DFT results

CdAlBiTe (R3m) by Boltzmann equation in r2SCAN+rVV10 => proportion of κL due to wave-like phonon tunnelling at 300 K (Boltzmann equation, r2SCAN) 0.64 %, ratio of maximum to minimum directional lattice thermal conductivity at 300 K from the Boltzmann transport equation with the r2SCAN functional 1.13, lattice contribution to the thermal conductivity along the least conducting axis at 300 K, calculated by solving the BTE with the r²SCAN functional 5.76 W/(m·K), mean fractional phonon linewidth at T = 300 K from r²SCAN Boltzmann transport calculations 1.13 %, r²SCAN+rVV10 κl,avg at T = 300 K 6.3 W/(m·K)
kesterite AgCuZnSnSe4 by Boltzmann equation in r2SCAN => proportion of κL due to wave-like phonon tunnelling at 300 K (Boltzmann equation, r2SCAN) 4.97 %, ratio of maximum to minimum directional lattice thermal conductivity at 300 K from the Boltzmann transport equation with the r2SCAN functional 1.02, lattice contribution to the thermal conductivity along the least conducting axis at 300 K, calculated by solving the BTE with the r²SCAN functional 2.14 W/(m·K), mean fractional phonon linewidth at T = 300 K from r²SCAN Boltzmann transport calculations 4.78 %, orientationally averaged κ_lat at 300 K from r2SCAN 2.2 W/(m·K)